Simulation summary

Crystal, Symmetry, Theory, Remark, Result
CaCuF₄, Pnc2, r²SCAN, -, NV (300 K) 2.8e+20 cm⁻³; energy offset ΔE to the next same-spin valence band 0.37 eV; magnitude of the VBM offset between spin channels 0.68 eV
C₁₀H₁₂N₂O₅, P2₁, r2SCAN+rVV10, -, electron effective mass along the b axis 2.7 m₀
PaPd₆Cu, P4/mmm, r²SCAN, -, L* value 76; CIELAB a* 3; CIELAB b* -3; chroma C* 5
SrCuPu₂N₄, Cmcm, HSE, -, theoretical electronic band gap 0.00 eV
MgZn₂Al₂, I4/mmm, r²SCAN, -, Zn 3d PDOS at EF (states/eV/Zn atom) 0.009; Al 3p PDOS at EF (states/eV/Al atom) 0.32
Ru₂IrGa₄, I4/mmm, r²SCAN, -, mean interband ε″ (800–2500 nm) 21
RbBaDyBr₆, P3̄1c, r2SCAN+rVV10, -, formation enthalpy -2.21 eV atom⁻¹
Hf₄MnPd₃, P4/mmm, r²SCAN, -, shear modulus of elasticity 44.1 GPa; Young modulus 122 GPa; Poisson ratio 0.38; theoretical density 13 g/cm^3; bulk modulus under hydrostatic loading 165 GPa; universal anisotropy 0.11
ZrNiZn₅, P4/mmm, r²SCAN, -, reflectivity (450 nm) 44 %; reflectivity (550 nm) 49 %; reflectivity (633 nm) 47 %; reflectivity (650 nm) 48 %
Ba₂AgAu₆Ga, R3̄m, r²SCAN, -, Bader partial charge averaged over Ba sites 1.42 e; Bader partial charge averaged over Ag sites 0.02 e; Bader partial charge averaged over Au sites -0.59 e; Bader partial charge averaged over Ga sites 0.71 e
TiMoB₃, Cmcm, r²SCAN, -, stiffness coefficient c44 253 GPa; stiffness coefficient c55 256 GPa; stiffness coefficient c66 260 GPa
V₃W₅, P4/mmm, r²SCAN, -, V/N 14.8 Å³/atom
Cm₂SiO₄(CO₃), P1̄, r²SCAN, -, electron density-of-states effective mass 30 m₀; effective density of states at the conduction band edge at 300 K 4.1e+21 cm⁻³; energy offset of the next same-spin conduction band 0.01 eV; effective mass (holes) 7.8 m₀; valence-band density-of-states effective mass 8.6 m₀; NV (300 K) 6.3e+20 cm⁻³
LaPt₂Al, P6₃/mmc, r²SCAN, -, avg. Bader vol. (La) 21.4 Å^3; avg. Bader vol. (Pt) 27.0 Å^3; avg. Bader vol. (Al) 7.9 Å^3
La₈RhCu₂, C2/m, r²SCAN, -, theoretical electronic band gap 0.00 eV
Ba4HfS6, R-3c, r2SCAN+rVV10, -, Bader partial charge averaged over Ba sites 1.48 e; Bader partial charge averaged over Hf sites 2.24 e; Bader partial charge averaged over S sites -1.36 e
TlHfH₂Cl₈, C2/m, r2SCAN+rVV10, -, Bader partial charge averaged over Tl sites 1.05 e; Bader partial charge averaged over Hf sites 2.48 e; Bader partial charge averaged over H sites 0.39 e; Bader partial charge averaged over Cl sites -0.54 e
VFeGaC, P-3m1, r²SCAN, -, Bader partial charge averaged over V sites 1.21 e; Bader partial charge averaged over Fe sites 0.62 e; Bader partial charge averaged over Ga sites -0.35 e; Bader partial charge averaged over C sites -1.48 e
La₂Pt₄InGe₃, P4̄m2, r²SCAN, -, ε2^inter(3 eV) 8.6; ε2^inter(5 eV) 8.7
SrCaZn₃, Cmcm, r²SCAN, "metallic, and in good metals electrons carry most of the heat", Wiedemann–Franz estimate of κe at T = 300 K 26 W/mK; B/G 2.42; P-wave velocity VP 3.68 km s⁻¹; transverse elastic wave velocity vt 1.90 km s⁻¹; average acoustic velocity 2.13 km s⁻¹; Debye temperature TD 215 K; κ_min 0.48 W/mK
CdH₂SBr₂, Cmc2₁, HSE, -, theoretical Eg (direct) 4.16 eV; theoretical Eg^SOC 3.88 eV
V₂OF₄, C2/c, r2SCAN+U, -, me* at 2° from a 9.6 m₀; electron effective mass at 2° from c* 32 m₀
Cu₂CoFe₃(PO₄)₆, R3, r2SCAN+U, -, V/N 11.8 Å³/atom
HfPdAu₄, C2/m, r²SCAN, -, Bader partial charge averaged over Hf sites 1.91 e; Bader partial charge averaged over Pd sites -0.19 e; Bader partial charge averaged over Au sites -0.43 e